First-principles data

With HSE06, we obtain for the Ti_Zr–O_i complex in m-zirconium oxide (charge -1, spin 1/2, about C1 symmetry, nucleus: O with 3 Zr at 2.05 to 2.18 Å, 2.53 Å from the atom with the most spin) (remark: this charge is never the stable one; the sign means little, as η is near 1) a ¹⁷O quadrupole coupling constant of -0.92 MHz and an asymmetry parameter η of 0.93. Calculations on a Cl atom (in Cl2H2O2V; bonded to V) of the adsorbed product of the step O-VOCl2* + H2O → O-VCl2(OH)2* (earlier: VOCl3 binds at O-H and loses Cl as HCl) on hydroxylated α-cristobalite SiO2(101) (single silanols, 4.9 OH/nm²) (coverage = 0.61/nm2) with r²SCAN ΔSCF on r²SCAN+rVV10 geometries (remark: its lab check passed, but had no case like this; the product may have lower forms) yield a binding energy E_b of the chlorine 2p3/2 level with respect to the vacuum level of the surface without adsorbates (calibrated to one measured line) of 205.19 eV. With transition-state theory on rev-vdW-DF2 on r²SCAN+rVV10 geometries, we obtain for one CO2 molecule in GeS2 glass (remark: not checked against measurements; a learned potential made the glass; uncertain by an order of magnitude or more; a real film may be far more permeable; in some cells the barrier is only a lower bound for its path) a dilute-gas permeability at 200 °C (log10 of the value in mol/(m s Pa), median of 5 cells) of -19.9 and a dilute-gas permeability at 400 °C (log10 of the value in mol/(m s Pa), median of 5 cells) of -18.5. Calculations on a Ga atom (bonded to 4 O; 3.68 Å from the defect) at an O vacancy holding one H (charge -1; as H on metal; the missing O was bonded to 3 In and 1 Ga; nearest metals In at 2.1 Å, In at 2.2 Å, Ga at 2.5 Å, In at 2.7 Å and In at 3.6 Å) in amorphous In-Ga oxide (In:Ga = 3:1) with HSE06 on r²SCAN geometries (remark: such values missed their lab check; a learned potential made the glass; it may ionize in a larger cell; metals trap two of the electrons, and in HSE06 such forms are almost never as stable as charge +1) yield a ⁷¹Ga C_Q of 18.3 MHz. Calculations on wurtzite-type AlN with boron substituted on 12.5% and lanthanum on 12.5% of the cation sites (stress-free, single Al36B6La6N48 special quasirandom structure, collective polarization reversal through the hexagonal-BN-like intermediate) with HSE06 on r²SCAN+rVV10 geometries (remark: not checked against measurements) yield a polarization reversal barrier of 282.5 meV per formula unit. Calculations on an In atom (bonded to 5 O at 2.05 to 2.15 Å) in amorphous In-Ga-Zn-O (In:Ga:Zn = 1:3:2) (quenched structure 8, no defects) with LAK on r²SCAN geometries (remark: such values missed their lab check, which had only other elements; a learned potential made the glass) yield a C_Q (e²qQ/h) of ¹¹⁵In of 281 MHz. With PBEsol, we obtain for Re migration by the vacancy mechanism in θ-TaN (P-6m2) (path: the lowest for long-range travel within one plane, on Ta's site, paired with a vacancy of Ta) (remark: a rival form or path lies close; not checked against measurements) a lowest eigenvalue of the saddle-point elastic dipole tensor relative to the orientation-averaged ground state (positive for lattice expansion) of 7.0 eV, an intermediate principal component of the activation elastic dipole, saddle point minus orientation-averaged ground state (positive if it expands the crystal) of 9.7 eV and a highest principal value of the activation elastic dipole tensor (saddle point minus orientation-averaged ground state, positive for expansion) of 20.7 eV. With r²SCAN on HSE06 geometries, we obtain for the Mo_In–F_i complex in bixbyite indium sesquioxide (charge +1, spin 1/2, on the In site with 6 O at a mean 2.19 Å, about C1 symmetry, nucleus: F with 1 Mo at 2.07 Å, 2 In at 2.21 to 2.37 Å and 2 O at 2.30 to 2.36 Å, part of the defect, 2.07 Å from the atom with the most spin) a site spin magnetisation (Voronoi-cell integration) of 0.020 electrons. With harmonic transition-state theory on r²SCAN+rVV10//rev-vdW-DF2, we obtain for the reaction AlI3* → AlI2* + I* on Al/Rh-terminated RhAl(110) precovered with 3.0 PF3 per nm² (1.01 nm² cell) (remark: the same calculation in rev-vdW-DF2 missed its lab check on clean surfaces' barriers; the layer rearranges into a higher form than its reference, and a lower one may exist; no saddle, as the path falls straight to the products; may be too fast, as any rise to the separated fragments isn't counted) a base-10 logarithm of the reaction probability per incident gas molecule at 300 °C, if not blocked by the layer of 0.0. With PBE0-D3(BJ) on r²SCAN+rVV10 geometries, we obtain for the reaction Si-O + HBr → Si-Br + H-O of one molecule with one Si-O bond in borophosphosilicate glass (BPSG) with 3 B and 2 P atoms per 14 Si atoms (Si28B6P4O75 cell) (one bond chosen as representative, 1.62 Å long, coordination 4 O at the attacked Si and 2 Si at the leaving O, angle at that O 142°) (remark: the glass is a bond-switching model) a calculated E_g (Γ point, unreacted cell without the molecule) of 7.73 eV and a calculated HOMO–LUMO gap of the reactant-complex cell at Γ of 6.82 eV. With PBEsol on r²SCAN geometries, we obtain for Fe_i in Ti2CN (I4_1/amd) (atomically ordered alloy) a Fe magnetic moment of 0 Bohr magnetons. With HISS, we obtain for near-interface C_O plus H in an a-Al2O3/a-InGaZn4O7 stack (at a depth of 0.3 Å in amorphous Al2O3 from interface 1) (remark: one site in one model; a metastable level in HSE06; the passivant doesn't stay bonded at the defect; includes a wider rearrangement of the stack; an unsure charge correction; the same calculation in HSE06 missed its lab check) a thermodynamic transition level ε(+6/+5) relative to the valence band maximum of amorphous InGaZn4O7 of 2.20 eV.